HoMn4Al8 in I4/mmm
functional: r²SCAN
remark: 4f moments left out
logarithmic volume derivative of the magnetic moment: 1.46
K: 96.7 GPa

YbFeON in Pca21
functional: r²SCAN
max. atomic-sphere spin moment m_s: 3.13 μB
average spin splitting within 1 eV below the valence band maximum: 0.002 eV
mean spin splitting ⟨ΔE_s⟩ of the empty bands (lowest 1 eV): 0.009 eV
stabilization energy of the best altermagnetic state over the best competing magnetic state: 8.1 meV per magnetic atom